Formula & System & Method & Remark & ⁶⁹Ga Fermi-contact hyperfine constant [MHz] & Principal ⁶⁹Ga hyperfine coupling constant of smallest magnitude [MHz] & Principal ⁶⁹Ga HFCC (middle in magnitude) [MHz] & ⁶⁹Ga hyperfine coupling Azz (largest-magnitude principal value) [MHz] \\
\hline
non-crystalline InGaZnO4 formed by cooling at 3 kelvin per picosecond & Ga atom (neighbours O at 1.85, 1.91, 2.00, 2.01 and 2.06 Å; nearest metal In at 3.03 Å; 2.21 Å from the defect) at interstitial H (charge 0; as H on metal; nearest metals Zn at 1.8 Å, Ga at 2.2 Å, Zn at 2.4 Å, Zn at 2.6 Å and Ga at 2.7 Å) & LAK on r²SCAN geometries & a learned potential made the glass; the isotropic part lacks core polarization; this form is never the stable one in HSE06 & -87.1 & -84.3 & -85.8 & -91.1 \\
amorphous Ga-Zn-O with Ga:Zn = 5:1 & Ga atom (neighbours O at 1.81, 1.84 and 1.86 Å; nearest metal Ga at 2.73 Å; 1.86 Å from the defect) with the most spin in its sphere at an O vacancy holding one H (charge 0; as H on metal; the missing O was bonded to 2 Ga and 1 Zn; nearest metals Ga at 1.8 Å, Ga at 2.0 Å, Zn at 2.4 Å, Ga at 3.1 Å and Ga at 3.1 Å) & r2SCAN & not checked against measurements; a learned potential made the glass; this method's Ga and In couplings were 30 to 70% too small in two measured radicals; the isotropic part lacks core polarization; this form is never the stable one in HSE06 & 959 & 894 & 899 & 1084 \\